DFT results

formula & space group & case & functional & DOS near E$_{F}$ (about ±0.2 eV) [states/eV per atom] \\
\hline
AlAu$_{2}$Ba$_{6}$(100) surface & Fmmm & 8.5 Å thick layer & DFT (LDA) & 1.060 \\